crystal; symmetry; case; functional; Ru isomer shift relative to Ru metal [mm/s]; eQV_zz(Ru) [mm/s]; principal component of the electric field gradient at the ruthenium site [×10²¹ V/m²]; asymmetry parameter η of the Ru EFG tensor
triclinic Sr₃Co₂RuO₉; P1; Ru-99 Moessbauer spectrometry; r²SCAN; 0.23; -0.31; -3.98; 0.47
monoclinic RuRh₃Pt₄; C2/m; Ru-99 Moessbauer spectrometry; r²SCAN; -0.24; -0.04; -0.54; 0.31